Within r2SCAN ΔSCF on r2SCAN+rVV10 geometries, a Si atom (bonded to 4 F, and to O of the surface) of intact adsorbed SiF4 on clean m-ZrO2(-111) (adsorption density 0.75 nm⁻²) (remark: its lab check passed, but had no case like this; at best metastable, as a reacted form is lower) is found to have an EB(Si 2p3/2) (adsorbate-free surface E_vac = 0, calibrated to one experimental line) of 108.69 eV.
Within DD-PBE0 on HSE06 geometries, F on O's site next to Mg on Ti's site in rutile TiO2 (space group P42/mnm) (charge 0, spin 1/2, about C1 symmetry, nucleus: Mg with 1 F at 2.01 Å and 5 O at 2.02 to 2.06 Å, part of the defect, 2.06 Å from the atom with the most spin) (remark: this charge is never the stable one; the isotropic part lacks core polarization) is found to have an isotropic part of the ²⁵Mg hyperfine tensor of 2.40 MHz and an anisotropic ²⁵Mg hyperfine coupling constant b (A∥ = a + 2b) of -0.27 MHz.